Simulation summary

1. reaction of adsorbed HI with adsorbed F to give adsorbed HF and adsorbed I on Ru(0001) pre-covered with 11.8 F atoms per nm², cell cross-section 1.02 nm^2: harmonic transition-state theory on r2SCAN+rVV10//rev-vdW-DF2 (remark: the same calculation in rev-vdW-DF2 missed its lab check on clean surfaces' barriers; an adsorbed state may be short-lived; the barrier may be far too high, as the top wasn't joined to the reactant; a lower path, on which other bonds change too, may exist; no saddle, as the path falls straight to the products) log10 kb (s⁻¹ per site, unit coverages) at 300 °C -6.1
2. N₂O* dissociation to NO* + N* on O/Rh(111) with 9.9 O atoms/nm², cell cross-section 1.01 nm^2: harmonic transition-state theory on RPBE//rev-vdW-DF2 (remark: the layer rearranges into a higher form than its reference, and a lower one may exist; the barrier may be far too high, as the path may not begin at the reactant's lowest pose; the search may have missed a lower arrangement of the layer; the saddle is mainly another motion than the bond's breaking) log10 kb (s⁻¹ per site, unit coverages) at 300 °C 6.6